Simulation summary

[DFT (r2SCAN)] AuVS2 in R-3m, rhombohedral: net moment = 0.00 μB/atom
[DFT (r2SCAN)] LiHoO2 in I4_1/amd, tetragonal (remark: 4f moments left out): net moment = 0.00 μB/atom
[r²SCAN+U] LiCrMoO4 in C2/c, monoclinic: net moment = 0.00 μB/atom
[DFT (r2SCAN)] TlTaB2O6 in Pna2_1, orthorhombic: net moment = 0.00 μB/atom
[r²SCAN+rVV10] Au2IBr in C2/m, monoclinic: net moment = 0.00 μB/atom
[DFT (r2SCAN)] MgNiO2 in C2/m, monoclinic: net moment = 0.30 μB/atom
[DFT (r2SCAN)] Ta2SiTe4 in P2_1/c, monoclinic: net moment = 0.00 μB/atom
[DFT (r2SCAN)] matlockite-type BiOBr: net moment = 0.00 μB/atom
[r²SCAN+U+rVV10] InTiBr3 in C2/m (remark: the magnetic order is undecided): net moment = 0.40 μB/atom
[DFT (r2SCAN)] LiFeCrOsO6 in R3, rhombohedral: net moment = 0.10 μB/atom
[DFT (r2SCAN)] Ni5Sb2 in C2/m, monoclinic: net moment = 0.00 μB/atom
[r²SCAN+rVV10] ClF3 in Pnma, orthorhombic: net moment = 0.00 μB/atom